Simulation summary

We ran r²SCAN+SOC on the Cl(S) defect (next to 1 Mo and 2 W) in TaWMo2S8 (Pmm2, No. 25) (1 of 16 replaced) and found that its electronic density of states near the Fermi level (within about 0.4 eV) is 0.298 states/eV per atom.

We ran DFT (r2SCAN) on PdPtGeSi (Pmn21) and found that its electronic density of states near the Fermi level (within about 0.4 eV) is 0.239 states/eV per atom.

When PtPdGe2(100) surface (Pmn2_1, No. 31) (3.7-Å-thick slab) is calculated with DFT-PBE, the electronic density of states near the Fermi level (within about 0.4 eV) is 0.389 states/eV per atom.

When the In(Cd) defect in Li2AuCd (Fm-3m, No. 225) (1 of 8 replaced) is calculated with DFT (LDA), the electronic density of states near the Fermi level (within about 0.4 eV) is 0.293 states/eV per atom.

We ran revTPSS on the V(Nb)^{0} defect in NbMoCN (P3m1, No. 156) (supercell of 36 atoms) and found that its electronic density of states near the Fermi level (within about 0.4 eV) is 0.293 states/eV per atom.

We ran GFN1-xTB (tight binding) on the V(S)^{0} defect (3-fold site) in tungsten trisulphide (Imma, No. 74) (supercell of 32 atoms) and found that its electronic density of states near the Fermi level (within about 0.4 eV) is 0.478 states/eV per atom.

When I substituting for S (next to 3 Ta) in TaMoS4 (P-6m2) (1 in 16) is calculated with rev-vdW-DF2, the electronic density of states near the Fermi level (within about 0.4 eV) is 0.251 states/eV per atom.

When the F(i)^{0} defect in ordered Sn0.25Ge0.75 (P6_3mc, No. 186) (supercell of 32 atoms) is calculated with DFT-PBEsol, the electronic density of states near the Fermi level (within about 0.4 eV) is 0.130 states/eV per atom.

We ran DFT (r2SCAN) on PtAu (P4/mmm, No. 123) and found that its electronic density of states near the Fermi level (within about 0.4 eV) is 0.713 states/eV per atom and its mixing energy relative to Pt and Au in the Fm-3m structure is 72.36 meV per atom.

When the Mg(Ag) defect in NaAgSc2Te2Se2 (P4/mmm, No. 123) (1 of 4 replaced) is calculated with DFT (LDA), the electronic density of states near the Fermi level (within about 0.4 eV) is 0.272 states/eV per atom.

When the Co(Rh) defect (12-fold site) in Rh3Si2 (P-3m1, No. 164) (1 of 18 replaced) is calculated with DFT (r2SCAN), the electronic density of states near the Fermi level (within about 0.4 eV) is 0.232 states/eV per atom.

When Nb3CN2 (Amm2, No. 38) is calculated with DFT (r2SCAN) (remark: doubtful: the average over energy may be far from the value at the Fermi level itself, and can even change the other way), the electronic density of states near the Fermi level (within about 0.4 eV) is 0.398 states/eV per atom.